With PBE0-D3(BJ)//ωB97X-D3(BJ), we obtain for the gas-phase dissociative ionization e⁻ + SeMe(NCO) → Se(NCO) + CH3⁺ + 2 e⁻ (remark: not checked against measurements) a 0 K thermochemical threshold energy of 12.56 eV.